Simulation summary

crystal & case & functional & remark & segregation energy from the ninth atomic layer to the top atomic layer (a covered site) (negative if favourable) [eV] & segregation energy from the ninth atomic layer to the top atomic layer (a threefold site next to one anion) (negative if favourable) [eV] & segregation energy from the ninth atomic layer to the third atomic layer (negative if favourable) [eV] & segregation energy from the ninth atomic layer to the fifth atomic layer (negative if favourable) [eV] & segregation energy from the ninth atomic layer to the seventh atomic layer (negative if favourable) [eV] \\
\hline
H-covered 2×2 GaP(001) surface & neutral Si atom on P's site, one H adsorbed on each dimer, 1.18 nm² slab cell & RPBE//r²SCAN+rVV10 & r2SCAN+rVV10 missed its lab check & -0.97 & -0.39 & -0.52 & -0.04 & -0.07 \\